Simulation summary

According to r²SCAN+rVV10+SOC, a substitutional Mo impurity (16-fold site) in columbium (Nb) (P6_3/mmc) (1-in-36 replacement) (remark: doubtful: it includes the strain energy of another functional's geometry) has a substitution energy of 0.9 eV.

At the BLYP level, TaPd8 (I4/mmm) (remark: doubtful: it includes the strain energy of another functional's geometry) shows a formation energy of -0.3 eV per atom.

At the PET-OMAD-S (machine-learned potential) level, P substituting for Ge (site 2 of 3) in Sn2Ge3Si7 (Pm) (1 in 6) shows a substitution energy of 0.3 eV.

According to r²SCAN+SOC, a Cd-for-Hg substitution in Hg2Mo2O7 (P2/c) (1-in-8 replacement) (remark: doubtful: it includes the strain energy of another functional's geometry) has a substitution energy of -0.8 eV.